Computed values

With LAK on r²SCAN geometries, we obtain for an O atom (bonded to 2 In and 2 Zn; to 2 In and 1 Zn without the defect; 2.56 Å from the defect) at an O vacancy holding one H (charge -1; as H on metal; the missing O was bonded to 2 In and 2 Zn; nearest metals Zn at 1.7 Å, Zn at 2.0 Å, In at 2.1 Å, In at 2.1 Å and In at 3.1 Å) in amorphous oxide with a metal composition of In:Ga:Zn = 1:1:2 (remark: such values missed their lab check; a learned potential made the glass; it may ionize in a larger cell; metals trap two of the electrons, and in HSE06 such forms are almost never as stable as charge +1) a quadrupole coupling C_Q of ¹⁷O of -1.63 MHz.

With LAK on r²SCAN geometries, we obtain for an O atom (bonded to 2 Ga and 1 Zn; 2.91 Å from the defect) (the higher in coupling of 2 such) at an O vacancy with two H 3.4 and 5.8 Å away (charge +2; as one H on metal and a hydroxyl; the missing O was bonded to 2 Ga and 1 Zn; the metals nearest to the vacant site are Ga at 1.7 Å, Ga at 2.0 Å, Zn at 2.2 Å, Ga at 3.3 Å and Zn at 3.4 Å) in gallium zinc oxide (amorphous, 2 Ga per 1 Zn) (remark: such values missed their lab check; a learned potential made the glass; includes a lasting rearrangement of the glass) a quadrupole coupling C_Q of ¹⁷O of 5.47 MHz.

With DFT (r2SCAN), we obtain for an O atom (bonded to 1 Ga and 3 Zn at 1.82 to 2.41 Å) in amorphous oxide with a metal composition of In:Ga:Zn = 1:3:6 (quenched structure 8, no defects) (remark: such values missed their lab check; a learned potential made the glass) a quadrupole coupling C_Q of ¹⁷O of 3.57 MHz and a field-gradient asymmetry η of 0.76.

With DFT (r2SCAN), we obtain for an O atom (bonded to 3 Ga; 3.90 Å from the defect) at interstitial H (charge +1; as a hydroxyl; nearest metals Ga at 2.4 Å, Zn at 2.4 Å, Ga at 2.7 Å, Ga at 2.7 Å and Zn at 2.9 Å) in gallium zinc oxide (amorphous, 1 Ga per 1 Zn) (remark: such values missed their lab check; a learned potential made the glass; includes a lasting rearrangement of the glass) a quadrupole coupling C_Q of ¹⁷O of 5.52 MHz and a field-gradient asymmetry η of 0.47.

With DFT (r2SCAN), we obtain for an O atom (bonded to 2 In, 1 Ga and 1 Zn at 1.82 to 2.40 Å) in amorphous In-Ga-Zn oxide (In:Ga:Zn = 2:1:1) (defect-free, quenched sample 8) (remark: such values missed their lab check; a learned potential made the glass) a quadrupole coupling C_Q of ¹⁷O of -3.15 MHz and a field-gradient asymmetry η of 0.81.

Calculations on an O atom (bonded to 3 Ga at 1.82 to 2.01 Å) in amorphous Ga2O3 (defect-free, quenched sample 7) with DFT (r2SCAN) (remark: such values missed their lab check; a learned potential made the glass) yield a quadrupole coupling C_Q of ¹⁷O of 6.25 MHz and a field-gradient asymmetry η of 0.46.

Calculations on an O atom (bonded to 3 Ga; to 2 Ga without the defect; 2.74 Å from the defect) at an O vacancy holding one H (charge +1; as H on metal; the missing O was bonded to 3 Ga; nearest metals Ga at 1.7 Å, Ga at 1.9 Å, Ga at 2.4 Å, Ga at 3.6 Å and Ga at 3.8 Å) in amorphous oxide with a metal composition of In:Ga:Zn = 1:4:1 with HSE06 on r²SCAN geometries (remark: such values missed their lab check; a learned potential made the glass) yield a quadrupole coupling C_Q of ¹⁷O of 5.45 MHz.

With HSE06 on r²SCAN geometries, we obtain for an O atom (bonded to 3 In; to 3 In and 1 Ga without the defect; 1.91 Å from the defect) at an O vacancy holding one H (charge +1; as H on metal; the missing O was bonded to 2 In and 2 Ga; nearest metals In at 1.9 Å, Ga at 2.0 Å, In at 2.1 Å, Ga at 2.9 Å and Ga at 3.6 Å) in amorphous In-Ga oxide (In:Ga = 2:1) (remark: such values missed their lab check; a learned potential made the glass; includes a lasting rearrangement of the glass; the sign means little, as η is near 1) a quadrupole coupling C_Q of ¹⁷O of 4.59 MHz.

With HSE06 on r²SCAN geometries, we obtain for an O atom (of a hydroxyl; neighbours Ga at 1.91 Å (which has 5 O), Ga at 1.99 Å (5 O); H at 0.989 Å; 0.99 Å from the defect) at interstitial H (charge -1; as a hydroxyl; nearest metals In at 2.4 Å, Ga at 2.4 Å, Ga at 2.5 Å, Ga at 2.8 Å and Ga at 3.1 Å) in indium gallium oxide (amorphous, 1 In per 1 Ga) (remark: such values missed their lab check; a learned potential made the glass; it may ionize in a larger cell; metals trap two of the electrons, and in HSE06 such forms are almost never as stable as charge +1) a quadrupole coupling C_Q of ¹⁷O of -6.12 MHz and a field-gradient asymmetry η of 0.28.

Calculations on an O atom (bonded to 3 In, 1 Ga and 1 Zn; 3.99 Å from the defect) at an O vacancy holding one H (charge +1; as H on metal; the missing O was bonded to 4 In; nearest metals In at 2.1 Å, In at 2.3 Å, In at 2.3 Å, In at 2.5 Å and In at 3.1 Å) in amorphous oxide with a metal composition of In:Ga:Zn = 3:1:1 with HSE06 on r²SCAN geometries (remark: such values missed their lab check; a learned potential made the glass) yield a quadrupole coupling C_Q of ¹⁷O of 1.32 MHz.

With DFT (r2SCAN), we obtain for an O atom (bonded to 4 Zn at 1.95 to 2.02 Å) in indium zinc oxide (amorphous, 1 In per 2 Zn) (quenched structure 3, no defects) (remark: such values missed their lab check; a learned potential made the glass) a quadrupole coupling C_Q of ¹⁷O of 2.59 MHz and a field-gradient asymmetry η of 0.74.

With HSE06 on r²SCAN geometries, we obtain for an O atom (bonded to 2 In and 1 Ga; 3.16 Å from the defect) at an O vacancy (charge 0; the missing O was bonded to 3 In and 1 Ga; nearest metals Ga at 1.5 Å, In at 2.2 Å, In at 2.2 Å, In at 2.8 Å and In at 3.6 Å) in amorphous oxide with a metal composition of In:Ga:Zn = 10:1:1 (remark: such values missed their lab check; a learned potential made the glass; the structure isn't a minimum in HSE06; includes a lasting rearrangement of the glass) a quadrupole coupling C_Q of ¹⁷O of 5.32 MHz.

With DFT (r2SCAN), we obtain for an O atom (bonded to 3 In and 1 Zn; 2.88 Å from the defect) at interstitial H (charge -1; as a hydroxyl; nearest metals In at 2.4 Å, Zn at 2.5 Å, In at 2.7 Å, In at 2.9 Å and In at 2.9 Å) in indium zinc oxide (amorphous, 5 In per 1 Zn) (remark: such values missed their lab check; a learned potential made the glass; it may ionize in a larger cell; metals trap two of the electrons, and in HSE06 such forms are almost never as stable as charge +1) a quadrupole coupling C_Q of ¹⁷O of -2.84 MHz and a field-gradient asymmetry η of 0.57.

With DFT (r2SCAN), we obtain for an O atom (bonded to 3 In and 1 Zn; 3.97 Å from the defect) at an O vacancy holding one H (charge +1; as H on metal; the missing O was bonded to 3 In and 1 Zn; nearest metals In at 1.9 Å, In at 2.3 Å, In at 2.3 Å, Zn at 2.7 Å and In at 3.3 Å) in amorphous In-Zn oxide (In:Zn = 2:1) (remark: such values missed their lab check; a learned potential made the glass; the sign means little, as η is near 1) a quadrupole coupling C_Q of ¹⁷O of 2.00 MHz and a field-gradient asymmetry η of 0.90.

With DFT (r2SCAN), we obtain for an O atom (bonded to 2 Ga and 1 Zn; 3.58 Å from the defect) at an O vacancy (charge +2; the missing O was bonded to 3 Ga; nearest metals Ga at 2.2 Å, Ga at 2.4 Å, Ga at 2.5 Å, Ga at 2.5 Å and Ga at 2.8 Å) in amorphous Ga-Zn oxide (Ga:Zn = 5:1) (remark: such values missed their lab check; a learned potential made the glass; includes a lasting rearrangement of the glass) a quadrupole coupling C_Q of ¹⁷O of -4.41 MHz and a field-gradient asymmetry η of 0.53.

With DFT (r2SCAN), we obtain for an O atom (bonded to 1 In and 3 Zn at 1.93 to 2.48 Å) in amorphous oxide with a metal composition of In:Ga:Zn = 2:1:3 (quenched structure 6, no defects) (remark: such values missed their lab check; a learned potential made the glass; the sign means little, as η is near 1) a quadrupole coupling C_Q of ¹⁷O of 2.56 MHz and a field-gradient asymmetry η of 0.90.

Calculations on an O atom (bonded to 2 In and 1 Ga; 2.80 Å from the defect) at an O vacancy (charge 0; the missing O was bonded to 3 In; nearest metals In at 1.7 Å, In at 2.0 Å, In at 2.3 Å, Ga at 3.0 Å and Ga at 3.5 Å) in amorphous oxide with a metal composition of In:Ga:Zn = 3:2:1 with LAK on r²SCAN geometries (remark: such values missed their lab check; a learned potential made the glass) yield a quadrupole coupling C_Q of ¹⁷O of 4.32 MHz.

With DFT (r2SCAN), we obtain for an O atom (bonded to 3 In and 1 Zn; 3.80 Å from the defect) at interstitial H (charge -1; as a hydroxyl; nearest metals Ga at 2.4 Å, Ga at 2.5 Å, In at 2.6 Å, In at 2.7 Å and Zn at 3.2 Å) in amorphous oxide with a metal composition of In:Ga:Zn = 3:1:2 (remark: such values missed their lab check; a learned potential made the glass; it may ionize in a larger cell; metals trap two of the electrons, and in HSE06 such forms are almost never as stable as charge +1) a quadrupole coupling C_Q of ¹⁷O of -2.12 MHz and a field-gradient asymmetry η of 0.65.

With HSE06 on r²SCAN geometries, we obtain for an O atom (neighbours Ga at 1.85 Å (which has 4 O), Ga at 1.92 Å (4 O), Zn at 1.96 Å (4 O); 2.76 Å from the defect) at an O vacancy (charge 0; the missing O was bonded to 2 Ga and 1 Zn; nearest metals Zn at 1.5 Å, Ga at 1.9 Å, Ga at 2.4 Å, Zn at 3.2 Å and Zn at 3.4 Å) in gallium zinc oxide (amorphous, 1 Ga per 2 Zn) (remark: such values missed their lab check; a learned potential made the glass; the sign means little, as η is near 1) a quadrupole coupling C_Q of ¹⁷O of -5.77 MHz and a field-gradient asymmetry η of 0.99.

Calculations on an O atom (bonded to 1 In and 3 Ga; 3.38 Å from the defect) at an O vacancy (charge 0; the missing O was bonded to 3 In and 1 Ga; nearest metals In at 1.8 Å, In at 2.0 Å, Ga at 2.1 Å, In at 2.7 Å and Ga at 3.7 Å) in amorphous In-Ga oxide (In:Ga = 3:1) with LAK on r²SCAN geometries (remark: such values missed their lab check; a learned potential made the glass; it may ionize in a larger cell) yield a quadrupole coupling C_Q of ¹⁷O of 2.87 MHz.

Calculations on an O atom (bonded to 1 Ga and 2 Zn at 1.80 to 1.98 Å) in amorphous oxide with a metal composition of In:Ga:Zn = 1:3:2 (quenched structure 8, no defects) with HSE06 on r²SCAN geometries (remark: such values missed their lab check; a learned potential made the glass) yield a quadrupole coupling C_Q of ¹⁷O of 4.65 MHz.

Calculations on an O atom (bonded to 3 In and 1 Zn; 2.67 Å from the defect) at an O vacancy (charge 0; the missing O was bonded to 2 In, 1 Ga and 1 Zn; nearest metals Zn at 1.6 Å, Ga at 1.7 Å, In at 2.4 Å, In at 2.6 Å and In at 3.5 Å) in amorphous oxide with a metal composition of In:Ga:Zn = 2:3:1 with DFT (r2SCAN) (remark: such values missed their lab check; a learned potential made the glass) yield a quadrupole coupling C_Q of ¹⁷O of 3.11 MHz and a field-gradient asymmetry η of 0.72.

With LAK on r²SCAN geometries, we obtain for an O atom (bonded to 2 In and 2 Zn; to 3 In without the defect; 2.61 Å from the defect) at an O vacancy with one H 2.3 Å away (charge -1; as H on metal; the missing O was bonded to 3 In and 1 Ga; the metals nearest to the vacant site are In at 1.9 Å, In at 1.9 Å, Ga at 2.1 Å, In at 2.6 Å and Ga at 3.6 Å) in InGaZnO4 (amorphous) (remark: such values missed their lab check; a learned potential made the glass; it may ionize in a larger cell; metals trap two of the electrons, and in HSE06 such forms are almost never as stable as charge +1) a quadrupole coupling C_Q of ¹⁷O of 4.88 MHz.

With HSE06 on r²SCAN geometries, we obtain for an O atom (of a hydroxyl; neighbours In at 2.21 Å (which has 5 O), In at 2.39 Å (5 O), In at 2.41 Å (5 O); H at 0.968 Å; 0.97 Å from the defect) at interstitial H (charge -1; as a hydroxyl; nearest metals In at 2.6 Å, In at 2.7 Å, In at 2.7 Å, In at 2.7 Å and In at 2.7 Å) in amorphous oxide with a metal composition of In:Ga:Zn = 4:1:1 (remark: such values missed their lab check; a learned potential made the glass; the structure isn't a minimum in HSE06; it may ionize in a larger cell; metals trap two of the electrons, and in HSE06 such forms are almost never as stable as charge +1) a quadrupole coupling C_Q of ¹⁷O of -6.81 MHz and a field-gradient asymmetry η of 0.59.

Calculations on an O atom (bonded to 4 Zn; 3.49 Å from the defect) at an O vacancy (charge 0; the missing O was bonded to 1 In and 3 Zn; nearest metals Zn at 1.5 Å, Zn at 2.0 Å, Zn at 2.4 Å, In at 2.5 Å and Zn at 3.1 Å) in indium zinc oxide (amorphous, 1 In per 5 Zn) with LAK on r²SCAN geometries (remark: such values missed their lab check; a learned potential made the glass) yield a quadrupole coupling C_Q of ¹⁷O of -2.17 MHz.

With DFT (r2SCAN), we obtain for an O atom (bonded to 1 In and 2 Ga at 1.83 to 2.20 Å) in indium gallium oxide (amorphous, 1 In per 5 Ga) (quenched structure 7, no defects) (remark: such values missed their lab check; a learned potential made the glass) a quadrupole coupling C_Q of ¹⁷O of 4.67 MHz and a field-gradient asymmetry η of 0.55.

Calculations on an O atom (bonded to 2 In, 1 Ga and 1 Zn; 2.91 Å from the defect) at an O vacancy (charge 0; the missing O was bonded to 1 In, 1 Ga and 1 Zn; nearest metals Ga at 1.6 Å, In at 1.6 Å, Zn at 2.0 Å, In at 3.3 Å and Zn at 3.4 Å) in amorphous oxide with a metal composition of In:Ga:Zn = 2:1:2 with HSE06 on r²SCAN geometries (remark: such values missed their lab check; a learned potential made the glass) yield a quadrupole coupling C_Q of ¹⁷O of 2.34 MHz.

With DFT (r2SCAN), we obtain for an O atom (bonded to 4 Zn; to 3 Zn without the defect; 2.68 Å from the defect) at interstitial H (charge -1; as H on metal; nearest metals Zn at 1.7 Å, Zn at 1.7 Å, Zn at 2.2 Å, Zn at 2.8 Å and Zn at 3.4 Å) in gallium zinc oxide (amorphous, 1 Ga per 5 Zn) (remark: such values missed their lab check; a learned potential made the glass; usually not the lowest form at this charge) a quadrupole coupling C_Q of ¹⁷O of 2.43 MHz and a field-gradient asymmetry η of 0.74.

Calculations on an O atom (bonded to 3 In and 1 Ga; 3.12 Å from the defect) at interstitial H (charge -1; as H on metal; nearest metals Ga at 1.7 Å, In at 1.9 Å, Ga at 3.0 Å, Ga at 3.3 Å and In at 3.3 Å) in indium gallium oxide (amorphous, 1 In per 2 Ga) with LAK on r²SCAN geometries (remark: such values missed their lab check; a learned potential made the glass; usually not the lowest form at this charge) yield a quadrupole coupling C_Q of ¹⁷O of -2.94 MHz.

With LAK on r²SCAN geometries, we obtain for an O atom (bonded to 1 In, 1 Ga and 2 Zn; 3.38 Å from the defect) at interstitial H (charge -1; as a hydroxyl; nearest metals Zn at 2.3 Å, Zn at 2.4 Å, Zn at 2.5 Å, In at 2.9 Å and Zn at 2.9 Å) in amorphous oxide with a metal composition of In:Ga:Zn = 5:1:6 (remark: such values missed their lab check; a learned potential made the glass; it may ionize in a larger cell; metals trap two of the electrons, and in HSE06 such forms are almost never as stable as charge +1; includes a lasting rearrangement of the glass) a quadrupole coupling C_Q of ¹⁷O of -4.04 MHz.

With HSE06 on r²SCAN geometries, we obtain for an O atom (bonded to 1 In and 3 Zn; 3.31 Å from the defect) at an O vacancy (charge +2; the missing O was bonded to 1 In and 3 Zn; nearest metals Zn at 1.8 Å, Zn at 2.0 Å, Zn at 2.2 Å, In at 2.4 Å and Ga at 3.5 Å) in amorphous oxide with a metal composition of In:Ga:Zn = 1:1:4 (remark: such values missed their lab check; a learned potential made the glass; the sign means little, as η is near 1) a quadrupole coupling C_Q of ¹⁷O of -1.87 MHz.

With LAK on r²SCAN geometries, we obtain for an O atom (bonded to 1 In, 2 Ga and 1 Zn; 3.82 Å from the defect) at interstitial H (charge -1; as a hydroxyl; nearest metals Ga at 2.3 Å, Ga at 2.3 Å, Zn at 2.8 Å, Zn at 3.0 Å and In at 3.0 Å) in amorphous oxide with a metal composition of In:Ga:Zn = 1:2:1 (remark: such values missed their lab check; a learned potential made the glass; metals trap two of the electrons, and in HSE06 such forms are almost never as stable as charge +1; includes a lasting rearrangement of the glass) a quadrupole coupling C_Q of ¹⁷O of -3.46 MHz.